Computed values

| Formula | Symmetry | Functional | Result |
|---|---|---|---|
| C16H12FeN6S4 | No. 14 | r²SCAN+rVV10 | 44 component of the elastic stiffness tensor in Voigt notation 9.7 GPa; 55 component of the elastic stiffness tensor in Voigt notation 10.2 GPa; 66 component of the elastic stiffness tensor in Voigt notation 8.5 GPa; 15 component of the elastic stiffness tensor in Voigt notation 2.4 GPa; 25 component of the elastic stiffness tensor in Voigt notation -2.0 GPa; 35 component of the elastic stiffness tensor in Voigt notation 2.8 GPa |
| KTl2CeBr6 (potassium thallium cerium bromide) | No. 14 | r²SCAN+U | K 3p electron count per atom (filled states) 6.0; centre of gravity of the occupied K 3p states with respect to the top of the valence band -13.09 eV; Tl 6s electron count per atom (filled states) 2.0; centre of gravity of the occupied Tl 6s states with respect to the top of the valence band -4.21 eV; Tl 6p electron count per atom (filled states) 0.7; Ce 5d electron count per atom (filled states) 1.6 |